Computed values

## Si dangling bond (backed by three C) with added S near the interface of nitrided SiO2 on the polar faces of 4H-SiC, 0.7 Å deep on the 4H-SiC side of interface 1, nitrided SiO$_2$/Si-face 4H-SiC(0001)
HISS results
remark: one site in one model; the site was built around H, so may be tight; a lower structure may be missing; its depth differs with its charge; not checked against measurements
E$_b$(S) at constant q = 0 (vs. free S atom, E$_b$ > 0 means bound): 3.21 eV
E$_b$(S) at constant q = -1 (vs. free S atom, E$_b$ > 0 means bound): 4.50 eV
BE w.r.t. free S atom (positive = bound, midgap E$_F$ in 4H-SiC): 3.21 eV
E$_b$ vs. free S atom (E$_F$ = E$_c$ of 4H-SiC, > 0 if bound): 4.50 eV

## an O vacancy with added S near the interface of amorphous SiO2 on amorphous InGaZnO4, 5.6 Å into the amorphous SiO2 from interface 1
HISS results
remark: one site in one model; a lower state of another sort isn't counted; includes a wider rearrangement of the stack; not checked against measurements
E$_b$(S) at constant q = +2 (vs. free S atom, E$_b$ > 0 means bound): 1.06 eV
energy released on binding a free S atom, with the Fermi level at the valence-band maximum of amorphous InGaZnO$_4$: 1.06 eV